Calculated properties

Q: What does r²SCAN+rVV10 give for the band of the symmetric Si-C stretch of CH3 bonded to Si (mixed with the symmetric Si-O stretch of O bonded to two Si; one mode per cell) at the reacting site before the step O-SiMe3* + Si2Cl6 → O-Si(SiCl3)Cl2* + SiMe3Cl (earlier: SiMe3(NMe2) binds at O-H and loses NMe2 as HNMe2; SiCl3 = trichlorosilyl) on α-cristobalite SiO2(101) with 4.9 single silanols per nm² (1.6 nm² cell) (remark: such values missed their lab check in r2SCAN+rVV10; less sure, as it couples to atoms that were held)?
A: The harmonic wavenumber is 600 cm-1 and the harmonic wavenumber with D in place of H is 545 cm-1.

Q: What does optB88-vdW on rev-vdW-DF2 geometries give for an ordered monolayer of the phosphonic acid C10H6F17O3P (R-PO(OH)2 → RPO3* + H2, R = 1H,1H,2H,2H-perfluorodecyl) on (111) face of bare aluminum (packing density 2.42 molecules/nm², 1 per supercell) (remark: not checked against measurements; a thicker slab binds a little more weakly)?
A: The reaction energy per molecule (from the uncoated surface and the gas, negative if favourable) is -4.47 eV.

Task: estimate the LAK ΔSCF on r²SCAN geometries result for an O atom (neighbours Ga at 1.88 Å (which has 4 O), Ga at 2.02 Å (5 O), In at 2.28 Å (6 O), In at 2.49 Å (6 O)) in amorphous oxide with a metal composition of In:Ga:Zn = 3:2:1 (pristine, quenched model 3) (remark: not checked against measurements; a learned potential made the glass).
Answer: core-level O 1s binding-energy shift (relative to its element's mean in the defect-free film) 0.07 eV

Q: What does harmonic transition-state theory on r²SCAN+rVV10//rev-vdW-DF2 give for the elementary step AlH(CH₃)Cl* → AlHCl* + CH₃* on RuAl(110) with mixed Al/Ru termination (remark: the same calculation in rev-vdW-DF2 missed its lab check on barriers; only an estimate, as no saddle converged; the slab's lower magnetic state isn't used)?
A: The log10 of the forward rate constant in s⁻¹ (200 °C) is 9.8, the log10 of the forward rate constant in s⁻¹ (300 °C) is 10.2, the log10 of the forward rate constant in s⁻¹ (400 °C) is 10.4, the log10 of the backward rate constant in s⁻¹ (300 °C, per site at unit coverages) is 8.5 and the log10 of the reaction probability per collision from the gas (300 °C) is 0.0.

Q: What does r²SCAN+rVV10 give for the band of the rock of CH3 bonded to N (mixed with the umbrella of CH3 bonded to Si; the highest in wavenumber of 4 such; one mode per cell) at the reacting site before the step O-H* + O-SiMe2(NMe2)* → (O)2SiMe2* + HNMe2 (earlier: SiMe2(NMe2)2 binds at O-H and loses NMe2 as HNMe2) on amorphous InGaZnO4 with 6.9 OH per nm² (1.2 nm² cell) (remark: not checked against measurements; one small patch, and a learned potential made the glass)?
A: The infrared intensity (per cell, field normal to the surface) is 1.8 km/mol.

Q: What does hybrid DFT (HSE06) give for rhodium at the hafnium position in HfZrO₄ (Pc) (total magnetic moment 1 μB for q = 0 and 0 μB for q = -1) (remark: the host also self-traps holes; such barriers missed their lab check, and real ones can be far lower)?
A: The Marcus capture barrier (hole capture at charge -1) is 0.28 eV.

Q: What does r²SCAN+rVV10 give for a neutral Si atom on As's site in clean GaAs(001) with the β2(2×4) reconstruction (2.55 nm² surface cell) (remark: a carrier lies partly on the slab's underside)?
A: The mean length of the Si atom's bonds to the host (in the top atomic layer) is 2.40 Å, the mean length of the Si atom's bonds to the host (in the third atomic layer (a fourfold site)) is 2.41 Å, the mean length of the Si atom's bonds to the host (in the third atomic layer (a threefold site next to one anion)) is 2.41 Å, the mean length of the Si atom's bonds to the host (in the fifth atomic layer) is 2.40 Å and the mean length of the Si atom's bonds to the host (in the seventh atomic layer) is 2.37 Å.

Q: What does r²SCAN on r²SCAN+rVV10 geometries give for a surface Si atom (bonded to 2 Si and 4 Ti, and to S of the adsorbate; level with the adsorbate-free surface's top heavy atom) beside intact adsorbed SO2 on pristine (001) facet of C54-type TiSi₂ (coverage = 0.64/nm2) (remark: the thin slab distorts; the surface is metastable, as it has a lower form; at best metastable, as a reacted form is lower)?
A: The Bader charge of Si (ground state) is -0.14 e and the Bader charge of Si (with the core hole, counting its charge) is -0.83 e.

Task: estimate the r²SCAN+rVV10 with HSE06 band edges result for manganese at the germanium position in cristobalite-like GeSe₂ (I4̄2d) (growth conditions chosen to minimise the dopant's formation energy, chemical potentials of -1.79 eV (Mn) and -0.51 eV (Ge) referenced to the elements) (remark: not checked against measurements).
Answer: formation energy with Fermi level at valence band top (charge +1) 1.13 eV, formation energy with Fermi level at valence band top (charge 0) 1.42 eV, formation energy with Fermi level at valence band top (charge -1) 2.20 eV, formation energy with Fermi level at valence band top (charge -2) 3.76 eV, formation energy with Fermi level at valence band top (charge -3) 6.42 eV and formation energy with Fermi level in mid gap 1.01 eV

Task: estimate the DFT (r2SCAN) result for an O atom (bonded to 2 In and 2 Zn; 3.54 Å from the defect) at an O vacancy (charge 0; the missing O was bonded to 1 In and 2 Zn; nearest metals Zn at 1.4 Å, Zn at 1.7 Å, In at 1.9 Å, Zn at 3.4 Å and Zn at 3.5 Å) in amorphous In-Zn oxide (In:Zn = 1:1) (remark: such values missed their lab check; a learned potential made the glass).
Answer: quadrupole coupling C_Q of ¹⁷O 2.65 MHz and field-gradient asymmetry η 0.89

Q: What does DFT (PBEsol) give for sulfur at an interstitial site in rhombohedral perovskite LaAlO₃ (ground-state configuration along the migration path) (remark: rough, as the host's stress is far from linear; a rival form or path lies close; not checked against measurements)?
A: The relaxation volume (charge +2, Fermi level at the valence band top) is 21.0 Å³ and the relaxation volume (charge +2, Fermi level at the conduction band bottom) is 18.7 Å³.

Task: estimate the hybrid DFT (HSE06) result for vanadium at the zirconium position in monoclinic ZrO₂ (P2₁/c) (charge -2, spin 3/2, about C1 symmetry, nucleus: V with 6 O at 2.05 to 2.30 Å, part of the defect and with the most spin) (remark: transition-metal guests' couplings missed their lab check; the orbital term is left out, and may be large).
Answer: principal ⁵¹V hyperfine value (smallest in size) -135 MHz, principal ⁵¹V hyperfine value (middle in size) -147 MHz, principal ⁵¹V hyperfine value (largest in size) -154 MHz and core-polarization part of the isotropic ⁵¹V hyperfine coupling -226 MHz